Q: What does HSE06 hybrid DFT give for B19 WIr (-0.75% biaxial strain in the (100) plane)?
A: The calculated band gap is 0.00 eV.

Q: What does r2SCAN meta-GGA give for kagome iron monogermanide (-3.6% uniaxial strain along [1-100])?
A: The D(E) averaged from about 0.2 eV below to about 0.2 eV above E_F is 0.540 states/eV per atom, the DOS spin polarization near E_F is 1.10 %, the largest local magnetic moment (spin contribution) is 2.369 μB, the E_strain is 13.66 meV/atom and the stress along the uniaxial loading direction (positive for tension) is -8.217 GPa.
Experimentally, unstrained FeGe (hexagonal, P6/mmm) has an ordered moment of 1.67 μB (for Fe, 4.2 K).

Q: What does DFT (PBEsol) give for PdAu2Cu9 [P-3m1]?
A: The compression modulus is 175 GPa.

Task: estimate the DFT (PBEsol) result for ZrPtCuAl [F-43m].
Answer: elastic Debye temperature θ_D 225.8 K